DFT results

ωB97M-V/SMD//B3LYP-D4 run on second transition state in the aqueous cleavage of the Si-C bond of Si(OSiH3)(OH)2-CH3 (a cluster model of a low-k organosilicate) by OH⁻ with N(CH3)4⁺, 3 further explicit waters, etchant at 1 mol/L, its parts already together, associative path; at this point: Si-C breaks and H transfer finished: Wiberg bond index of the Si–C bond to the leaving group = 0.20, IAO-derived charge of the silicon center = 1.87 e, intrinsic atomic orbital (IAO) charge of the departing carbon = -1.04 e
ωB97M-V/SMD//B3LYP-D4 run on the first transition state in the aqueous cleavage of the Si-C bond of Si(OH)3-C6H5 (a cluster model of a low-k film, as made or after a plasma) by OH⁻, 3 further explicit waters, etchant at 1 mol/L, associative path; at this point: Si-O forms finished: Wiberg bond index of the Si–C bond to the leaving group = 0.71, IAO-derived charge of the silicon center = 1.80 e, intrinsic atomic orbital (IAO) charge of the departing carbon = -0.43 e, Wiberg bond index of the forming Si–O bond = 0.22
ωB97M-V/SMD//B3LYP-D4 run on second transition state in the aqueous oxidation of the Si-C bond of SiF3-CH2SiH3 (a cluster model of SiC or SiCO) by H2SO5, 3 further explicit waters, etchant at 1 mol/L, its parts already together, multistep oxidation; at this point: C-O forms, Si-C breaks, O-O breaks and H transfer (remark: probably too high, as this functional overestimates saddles with a long O-O bond) finished: Wiberg bond index of the Si–C bond to the leaving group = 0.48, IAO-derived charge of the silicon center = 1.98 e, intrinsic atomic orbital (IAO) charge of the departing carbon = -0.99 e